| formula | symmetry | functional | result |
|---|---|---|---|
| Hf₂RuB₂ | P4/mbm | r2SCAN meta-GGA | field gradient Vzz (Hf) -8.62 ×10²¹ V/m²; field gradient's asymmetry (Hf) 0.01; quadrupole coupling size (Hf) 702 MHz; highest NQR line (Hf) 151 MHz; field gradient Vzz (Ru) 9.80 ×10²¹ V/m²; field gradient's asymmetry (Ru) 0.00 |
| Cu3Co4O12 | Im-3 | r²SCAN+U | field gradient Vzz (Cu) -12.8 ×10²¹ V/m²; field gradient's asymmetry (Cu) 0.01; quadrupole coupling size (Cu) 67.9 MHz; highest NQR line (Cu) 33.9 MHz; field gradient Vzz (Co) 0.95 ×10²¹ V/m²; field gradient's asymmetry (Co) 0.00 |